Crystal & Space group & Case & Functional & Bulk modulus K [GPa] \\
\hline
MgCo2O4 & Fd-3m & started as Fd-3m & DFT-PBE & 193 \\
AuGaAlP3 & P3m1 & - & PET-OMat-S (machine-learned potential) & 79 \\
LiAg intermetallic & Pm$\bar{3}$m, no. 221 & keeping the MgAg lattice & AM05 & 21 \\
tin copper oxide (SnCuO$_2$) & P4mm, no. 99 & - & PBE+D3(BJ) & 38 \\
In$_4$GaAs$_2$Sb$_3$ & I$\bar{4}$m2, no. 119 & - & SevenNet-0 (machine-learned potential) & 40 \\
chromium titanium niobium nitride (CrTi$_4$NbN$_6$) & P$\bar{3}$m1, no. 164 & - & PET-OMat-S (machine-learned potential) & 254 \\
Pd$_2$In$_2$Bi intermetallic & P3m1, no. 156 & - & PET-OMat-S (machine-learned potential) & 76 \\
ZrWC2 & P4/mmm & on the lattice of ZrTaC2 & DFT-PBEsol & 259 \\
Ta5MoC3N3 & Imm2 & - & PET-OMat-S (machine-learned potential) & 291 \\
lead tin titanium oxide (Pb$_3$SnTi$_2$O$_9$) & Pmm2, no. 25 & - & SevenNet-l3i5 (machine-learned potential) & 61 \\
indium gallium phosphide (InGa$_2$P$_3$) & P3m1, no. 156 & - & PET-OMAD-S (machine-learned potential) & 72 \\
GeMgO$_2$ & P2$_1$/m, no. 11 & - & PBE+D3(BJ) & 60 \\